DFT results

formula, symmetry, case, theory, remark, result
alpha-Al2O3, R-3c, "Mg on Al's site next to N on O's site, in its lowest form at each charge", DD-r2SCAN, the supercell may bias an open shell's anisotropy; not checked against measurements, lowest principal elastic dipole moment at charge 0 (positive sign: defect expands the lattice) 8.7 eV; intermediate eigenvalue of the elastic dipole tensor in charge state 0 (positive for lattice expansion) 10.9 eV; largest principal value of the elastic dipole tensor in charge state 0 (positive for lattice expansion) 18.0 eV
monoclinic hafnium(IV) oxide, -, "Nb_Hf-Ca_Hf pair, most favourable atomic arrangement for each defect charge", HSE, the supercell may bias an open shell's anisotropy; not checked against measurements, "lowest principal value of the elastic dipole tensor for q = -2, EF = E_VBM (positive = expansive) 3.3 eV; intermediate principal value of the elastic dipole tensor (positive = expansive) for charge state -2, Fermi level at the VBM 7.1 eV; largest eigenvalue of the defect force-dipole tensor at charge -2, with the Fermi level at the valence band edge (positive when the defect expands the lattice) 15.2 eV"
w-aluminium nitride, -, "Zr_Al-Mg_Al pair, most favourable atomic arrangement for each defect charge", DD-r2SCAN, not checked against measurements, lowest principal elastic dipole moment at charge 0 (positive sign: defect expands the lattice) 10.7 eV; intermediate eigenvalue of the elastic dipole tensor in charge state 0 (positive for lattice expansion) 20.7 eV; largest principal value of the elastic dipole tensor in charge state 0 (positive for lattice expansion) 22.0 eV
alpha-quartz silicon(IV) oxide, "P3221, trigonal", "Cu_i-Sn_Si pair, most favourable atomic arrangement for each defect charge", HSE, not checked against measurements, "lowest principal value of the elastic dipole tensor for q = +1, EF = E_VBM (positive = expansive) 1.0 eV; intermediate principal value of the elastic dipole tensor (positive = expansive) for charge state +1, Fermi level at the VBM 2.9 eV; largest eigenvalue of the defect force-dipole tensor at charge +1, with the Fermi level at the valence band edge (positive when the defect expands the lattice) 9.6 eV"